tetragonal Lu1 O8 Ta1 V1 Y1 (No. 82) / r²SCAN / energy relative to the most stable decomposition products 29 meV atom⁻¹
SiPH6I (Cm) / r²SCAN+D4 / energy relative to the most stable decomposition products 16 meV atom⁻¹
LiSrP (P63/mmc) / PBE / energy relative to the most stable decomposition products -60 meV atom⁻¹
monoclinic Bi1 Na1 Pb1 Te3 (No. 8) / r²SCAN+rVV10 / energy relative to the most stable decomposition products 18 meV atom⁻¹